Simulation summary

Task: estimate the r2SCAN meta-GGA result for BaBeSiO4 (Cm).
Answer: static dielectric constant 9.1